Task: estimate the r2SCAN+D3(BJ) result for ordered TiBr$_{2.5}$Cl$_{0.5}$ (space group Amm2, no. 38).
Answer: bulk modulus B$_{0}$ 16 GPa

Task: estimate the r²SCAN result for Cu$_{2}$HgSiS$_{4}$ (space group I$\bar{4}$2m, no. 121) (at 2 GPa).
Answer: m$_{e}$* 0.19 m0

Task: estimate the HSE06 result for CsIBr$_{6}$ (space group P$\bar{1}$, no. 2) (started as P-1) (remark: doubtful: it relaxed to a cell whose proportions differ from the given one's by over 8%).
Answer: mean atomic volume 44.4 Å^3/atom

Q: What does r²SCAN give for Fe5Pt6Mn (space group Cmmm)?
A: The formation energy is -0.38 eV atom⁻¹.